Simulation summary

[B3LYP-D4/C-PCM with 12 explicit outer waters] aqueous [Pt(C3H4N2)(OH)(H2O)2]⁺, square planar, singlet, ligand bound by 1 ring N, protonated at ring N; ligand, in any protonation state: imidazole: average distance between Pt and the coordinating ring N of the ligand = 1.992 angstrom, average Pt–O(hydroxide) bond length = 2.006 angstrom, average Pt–O distance to the coordinated water molecules = 2.088 angstrom, number of hydrogen bonds accepted from the solute by outer-shell water molecules = 6, number of H-bonds accepted by the solute from the outer waters = 3
[B3LYP-D4/C-PCM with 12 explicit outer waters] aqueous [Pt(C3H4N2)(H2O)3]²⁺, square planar, singlet, ligand bound by 1 ring N, protonated at ring N; ligand, in any protonation state: imidazole: average distance between Pt and the coordinating ring N of the ligand = 1.993 angstrom, average Pt–O distance to the coordinated water molecules = 2.057 angstrom, number of hydrogen bonds accepted from the solute by outer-shell water molecules = 7, number of H-bonds accepted by the solute from the outer waters = 1